First-principles data

According to r2SCAN+rVV10, Cs2SnTe3 (space group Cmce) has a formation enthalpy of -0.88 eV per atom.
According to r²SCAN, tetragonal La2BeO4 (space group I4/mmm) has a formation enthalpy of -3.33 eV per atom.
According to r²SCAN, trigonal Li6BaCa3P2N8 (space group P-3m1) has a formation enthalpy of -0.97 eV per atom.
At the r²SCAN level, trigonal TaAsS2 (space group P-3m1) shows a formation enthalpy of -0.88 eV per atom.